Calculated properties

HSE predicts that interstitial O near the interface of SiO2 on Si3N4 (2.9 Å into the amorphous Si3N4 from interface 1, bonded to 2 Si at charge +1, bonded to 2 Si at charge -2) (remark: one site in one model; includes a wider rearrangement of the stack; this method missed its lab check; includes rebonding) has a configuration-coordinate difference ΔQ between the 0 and -2 charge states of 13.9 amu^½ Å.
transition-state theory with Eckart tunneling on PBE0-D3(BJ)//ωB97X-D3(BJ) predicts that the abstraction NbCl5(g) + CH3(g) → NbCl4(g) + CH3Cl(g) (remark: not checked against measurements) has a decadic logarithm of the reaction rate constant in cm³ per molecule per second at 100 °C in the high-pressure limit of -13.7, a decadic logarithm of the reaction rate constant in cm³ per molecule per second at 200 °C in the high-pressure limit of -13.4, a decadic logarithm of the reaction rate constant in cm³ per molecule per second at 300 °C in the high-pressure limit of -13.2 and a decadic logarithm of the reaction rate constant in cm³ per molecule per second at 400 °C in the high-pressure limit of -13.0.